Computed values

Within PET-MAD-S 1.6 (machine-learned potential), ordered Si₀.₁₂₅Ge₀.₈₇₅ [P-43m] is found to have a bulk modulus of 65 GPa.
The (010) surface of GaAl2P3 [Cc] (11.7 Å film) was studied in SevenNet-l3i5+D3(BJ) (machine-learned potential), where its E_surf equals 1.08 J/m^2.
Within PET-OMat-S+D3(BJ) (machine-learned potential), a sheet of MoSeTe [Pnma] (thickness of 2 layers) is found to have an energy of cleavage of 0.56 J/m^2.
Within r²SCAN+rVV10, a sheet of PbSnSe2Te [R3m] (1 layer) is found to have an energy of cleavage of 0.38 J/m^2.